Computed values

| Compound | Symmetry | Case | Functional | sum of As atomic spin populations [electrons] | sum of Ga atomic spin populations [electrons] | sum of H atomic spin populations [electrons] | sum of N atomic spin populations [electrons] |
|---|---|---|---|---|---|---|---|
| zinc-blende GaAs | F-43m | N on As's site next to interstitial H, charge 0, spin 1/2, about C3v symmetry | PBEsol on HSE06 geometries | 0.30 | 0.47 | 0.17 | 0.06 |